## Hf3SSeTe4 in P3m1, at 6 GPa
MN15-L results
DOS near EF (about ±0.2 eV): 0.230 states/eV per atom

## Ti3S4Te2 in P-3m1, -2.25% biaxial strain in the (0001) plane, other dimensions held
mBEEF results
DOS near EF (about ±0.2 eV): 0.366 states/eV per atom

## Y2Sc2BiS3 (yttrium scandium bismuth sulfide) in Cmmm
r2SCAN meta-GGA results
DOS near EF (about ±0.2 eV): 0.421 states/eV per atom

## Rh5Ge (rhodium germanide) in C2/m, +3% biaxial strain in the (001) plane
rMS-RPBEl results
DOS near EF (about ±0.2 eV): 1.195 states/eV per atom

## Mo2Al2C (molybdenum aluminum carbide) in P63/mmc
r2SCAN meta-GGA results
DOS near EF (about ±0.2 eV): 0.367 states/eV per atom

## intermetallic HfMo5 in Cmmm
DFT-LDA results
DOS near EF (about ±0.2 eV): 0.480 states/eV per atom

## intermetallic VPd5 in Cmmm
DFT-LDA results
DOS near EF (about ±0.2 eV): 1.024 states/eV per atom
spin polarization near the Fermi level: 35.86 %
largest atomic spin magnetic moment: 0.755 Bohr magnetons

## intermetallic Ni2ZnSn4 in R-3m
WC results
DOS near EF (about ±0.2 eV): 0.385 states/eV per atom

## intermetallic Pd7Cu in I4/mmm
DFT (PBEsol) results
DOS near EF (about ±0.2 eV): 1.514 states/eV per atom
Voigt–Reuss–Hill shear modulus: 60.13 GPa
E_VRH: 164.0 GPa
c11: 248.1 GPa
c12: 177.9 GPa
c13: 176.6 GPa

## HfRh4Ag2Si in P4/mmm, on the lattice of HfRh4Zn2Si
rMS-RPBEl results
DOS near EF (about ±0.2 eV): 0.547 states/eV per atom

## intermetallic Ta6PtAl in Pm-3
r2SCAN meta-GGA results
DOS near EF (about ±0.2 eV): 1.086 states/eV per atom
Voigt–Reuss–Hill shear modulus: 104.9 GPa
E_VRH: 270.8 GPa
c11: 404.7 GPa
c12: 121.9 GPa
c44: 85.71 GPa

## 1T-vanadium disulfide
HSE06+D3(BJ) results
DOS near EF (about ±0.2 eV): 0.448 states/eV per atom